Task: estimate the RPA+rSE@PBEsol//r²SCAN+rVV10 result for HCl on α-cristobalite SiO2(101) with 2.4 trimethylsiloxy and 2.4 OH groups per nm² (coverage 0.61 per nm², intact) (remark: not checked against measurements; distant slab atoms move, so it may depend on the cell's size; one of several forms of this termination).
Answer: adsorption energy (negative if bound) -0.41 eV

Q: What does r²SCAN on HSE06 geometries give for the nitrogen interstitial adjacent to the nitrogen interstitial in baddeleyite-type HfO2 (charge +1, spin 1/2, about C1 symmetry, nucleus: O with 1 N at 1.44 Å and 3 Hf at 2.13 to 2.33 Å, 2.17 Å from the atom with the most spin) (remark: this charge is never the stable one; in a test radical the isotropic part was over 25% off the all-electron value)?
A: The a_iso(¹⁷O) is -18.8 MHz and the oxygen-17 anisotropic hyperfine constant b, defined by A∥ = a + 2b is -20.7 MHz.

Q: What does binary-encounter-Bethe (BEB) theory on Hartree-Fock orbitals with an ωB97M-V threshold give for gaseous N2F2 (name: difluorodiazene) (remark: not checked against measurements)?
A: The electron collisional ionisation rate coefficient in a Maxwellian plasma with kT_e = 2 eV is 1.4e-17 m³/s, the electron collisional ionisation rate coefficient in a Maxwellian plasma with kT_e = 3 eV is 2.1e-16 m³/s, the electron collisional ionisation rate coefficient in a Maxwellian plasma with kT_e = 5 eV is 2.3e-15 m³/s and the electron collisional ionisation rate coefficient in a Maxwellian plasma with kT_e = 10 eV is 1.8e-14 m³/s.

Q: What does r²SCAN+rVV10 give for the etch step (*Si)SiF3 + HF(g) + H2O(g) → *SiH + H2O(g) + SiF4(g) (HF breaking the last Si-Si back bond, with H2O as the proton's relay; once the site has reacted with 2 HF) on Si0.5Ge0.5(100)-2×1 capped with one H per dimer atom (at a site where one Si atom starts bonded to F at 1.58, F at 1.59, F at 1.59, Si at 2.33 Å, 1.22 nm² cell) (remark: not checked against measurements; one random arrangement of the alloy)?
A: The coadsorption energy of the two molecules before reaction (negative = bound) is -0.80 eV, the E_rxn, isolated reactants to isolated products is -1.52 eV, the energy change from the separated reactants to the products as adsorbed, desorption not included is -2.10 eV and the desorption energy of the two gaseous products together is 0.57 eV.

Q: What does r²SCAN with semicore states give for an In atom (bonded to 5 O at 2.05 to 2.27 Å) in amorphous In2O3 (defect-free, quenched sample 3) (remark: such values missed their lab check, which had only other elements; a learned potential made the glass)?
A: The QCC C_Q for In-115 is -253 MHz.

Task: estimate the DFT-PBEsol result for cubic Ir (Fm-3m, no. 225) (in tension along [100], other stresses relaxed) (remark: not checked against measurements; in r2SCAN an instability sets in before the peak).
Answer: nominal tensile strain at the stress maximum 25 %

Task: estimate the DFT-HSE06 result for phosphorus on the nitrogen site in beta-Si3N4 (P6_3/m, no. 176) (charge -1, spin 1/2, on the N site with 3 Si at a mean 1.74 Å, about C1 symmetry, nucleus: N with 3 Si at 1.70 to 1.75 Å, 1.75 Å from the atom with the most spin) (remark: this charge is never the stable one).
Answer: ¹⁴N A-tensor eigenvalue of smallest magnitude 75.8 MHz, principal component of A(¹⁴N) with the second-largest magnitude 76.2 MHz, largest-magnitude principal value of the ¹⁴N hyperfine tensor 86.3 MHz and part of the ¹⁴N hyperfine constant a_iso due to core-electron spin polarization -1.77 MHz

Q: What does r²SCAN+rVV10 give for the reaction Zn(CH3)2(g) → ZnCH3* + CH3* (dissociative adsorption; ZnCH3 goes to the P atom and CH3 to the In atom) at two bonded surface atoms (bare In and bare P) on clean (110)-oriented InP surface (1.47 nm² cell) (remark: not checked against measurements)?
A: The precursor-state adsorption energy before reaction (negative = bound) is -0.99 eV and the reaction energy with the separated reactants as the zero of energy, to the product is -1.33 eV.

Q: What does harmonic transition-state theory on optB88-vdW//rev-vdW-DF2 give for dissociation of adsorbed RuF4 into RuF3* and F* on Al-terminated RuAl(100) (remark: the same calculation in rev-vdW-DF2 missed its lab check on barriers; further bonds break past the saddle)?
A: The 200 °C forward rate constant, log10(k/s⁻¹) is 7.3, the 300 °C forward rate constant, log10(k/s⁻¹) is 8.4, the 400 °C forward rate constant, log10(k/s⁻¹) is 9.2 and the log₁₀(k_−1/s⁻¹), reverse step, per site with θ = 1 for each reacting adsorbate, T = 300 °C is 8.9.

Task: estimate the DFT-HSE06 result for the hydrogen interstitial adjacent to the nitrogen self-interstitial in wurtzite AlN (P6_3mc, no. 186) (in its lowest form at each charge) (remark: not checked against measurements).
Answer: lowest eigenvalue of the elastic dipole tensor in charge state 0 (positive for lattice expansion) 10.6 eV, intermediate eigenvalue of the elastic dipole tensor in charge state 0 (positive for lattice expansion) 16.4 eV and maximum eigenvalue of the elastic dipole tensor Pij for q = 0 (positive = expansive) 19.6 eV

Task: estimate the DFT-PBEsol result for Mn_W at the 1/2⟨111⟩ edge dislocation in cubic W (Im-3m, no. 229) (Burgers vector 1/2⟨111⟩, line along ⟨112⟩, glide plane (110), one defect per 7.7 Å of line).
Answer: bulk value of the shortest Mn bond length 2.71 Å, Löwdin atomic charge on Mn (bulk) 0.44 e and Hirshfeld magnetic moment of Mn in the bulk 1.92 Bohr magnetons

Q: What does r²SCAN+rVV10 give for (2,4-dimethylpentadienyl)(ethylcyclopentadienyl)ruthenium adsorbed on bare β-Mo2N(001) (coverage 0.69 per nm², intact) (remark: partly dissociated, with a bond stretched by over 18%; the surface is metastable, as it has a lower form)?
A: The net Bader charge of the adsorbate is -1.43 e and the work function change upon adsorption is -0.65 eV.